Calculated properties

When a 5-layer stack of WSe2 in AbA CaC BcB CbC BaB stacking (atomic planes listed from the bottom, A/B/C for anions and a/b/c for cations) is calculated with DFT (LDA) (remark: not checked against measurements), the electrostatic potential offset of layer 2 relative to layer 1 (averaged over each layer's atoms, layers labelled from the bottom) is 77.8 mV, the electrostatic potential offset of layer 3 relative to layer 2 (averaged over each layer's atoms, layers labelled from the bottom) is 64.3 mV, the electrostatic potential offset of layer 4 relative to layer 3 (averaged over each layer's atoms, layers labelled from the bottom) is 0.0 mV and the electrostatic potential offset of layer 5 relative to layer 4 (averaged over each layer's atoms, layers labelled from the bottom) is -76.7 mV.

We ran r²SCAN+rVV10 on a 5-layer stack of MoS2 in AbA CaC AcA CaC AcA stacking (atomic planes listed from the bottom, A/B/C for anions and a/b/c for cations) (remark: not checked against measurements) and found that its electrostatic potential offset of layer 2 relative to layer 1 (averaged over each layer's atoms, layers labelled from the bottom) is 62.2 mV, its areal density of electrons transferred upward from layer 1 to layer 2 is -1.80 ×10¹² cm⁻², its electrostatic potential offset of layer 3 relative to layer 2 (averaged over each layer's atoms, layers labelled from the bottom) is 0.0 mV, its areal density of electrons transferred upward from layer 2 to layer 3 is 0.03 ×10¹² cm⁻², its electrostatic potential offset of layer 4 relative to layer 3 (averaged over each layer's atoms, layers labelled from the bottom) is -0.2 mV and its areal density of electrons transferred upward from layer 3 to layer 4 is 0.00 ×10¹² cm⁻².

When a 5-layer stack of WS2 in AbA BcB CbC AcA CaC stacking (atomic planes listed from the bottom, A/B/C for anions and a/b/c for cations) is calculated with rev-vdW-DF2 with spin-orbit coupling (remark: not checked against measurements), the electrostatic potential offset of layer 2 relative to layer 1 (averaged over each layer's atoms, layers labelled from the bottom) is -51.9 mV, the electrostatic potential offset of layer 3 relative to layer 2 (averaged over each layer's atoms, layers labelled from the bottom) is 0.0 mV, the electrostatic potential offset of layer 4 relative to layer 3 (averaged over each layer's atoms, layers labelled from the bottom) is 60.1 mV and the electrostatic potential offset of layer 5 relative to layer 4 (averaged over each layer's atoms, layers labelled from the bottom) is -8.3 mV.

When a 5-layer stack of BN in Ab Ba Ac Cb Bc stacking (atomic planes listed from the bottom, A/B/C for anions and a/b/c for cations) is calculated with rev-vdW-DF2 (remark: not checked against measurements), the electrostatic potential offset of layer 2 relative to layer 1 (averaged over each layer's atoms, layers labelled from the bottom) is 30.7 mV, the electrostatic potential offset of layer 3 relative to layer 2 (averaged over each layer's atoms, layers labelled from the bottom) is 139.7 mV, the electrostatic potential offset of layer 4 relative to layer 3 (averaged over each layer's atoms, layers labelled from the bottom) is 138.0 mV and the electrostatic potential offset of layer 5 relative to layer 4 (averaged over each layer's atoms, layers labelled from the bottom) is -24.3 mV.